First-principles data

According to r2SCAN+rVV10, a single Mo adatom on 1 ML pseudomorphic Zn/Cu(111) (remark: functionals disagree on its spin; the added element's arrangement is assumed) has a nearest-neighbour distance to Zn at the saddle point for the most facile hop of 2.61 Å, a vertical distance above the clean surface's outermost atom at the saddle of the minimum-barrier hop of 2.01 Å, a Bader charge at the saddle point for the most favorable hop of 0.32 e and an absolute Hirshfeld spin moment of the adatom at the saddle point of the easiest hop of 4.12 μB.